First-principles data

Mg4Ag6InHg (space group P2/m) was studied in r2SCAN, where its formation energy per atom equals -0.15 eV/atom.
Within RPA@r2SCAN, W3Sn (space group Pm-3n) is found to have a formation energy per atom of 0.32 eV/atom.
SrMg2InSn (space group I4mm) was studied in HSE06 (remark: doubtful: it includes the strain energy of another functional's geometry), where its formation energy per atom equals -0.44 eV/atom.
Within r2SCAN, Zn2GaPN4 (space group Pmn21) is found to have a formation energy per atom of -0.58 eV/atom.
Ta3V5Mo4Os4 (space group P-43m) was studied in SevenNet-l3i5 (machine-learned potential), where its formation energy per atom equals -0.38 eV/atom.
Within r2SCAN+D3(BJ)-ATM, V5Si (space group Cmmm) is found to have a formation energy per atom of -0.29 eV/atom.
CaZn2Bi2 (space group P-3m1) was studied in LDA (remark: doubtful: it includes the strain energy of another functional's geometry), where its formation energy per atom equals -0.27 eV/atom.
Within HSE06, La2PdNiCu (space group P21/m) (remark: doubtful: it includes the strain energy of another functional's geometry) is found to have a formation energy per atom of -0.50 eV/atom.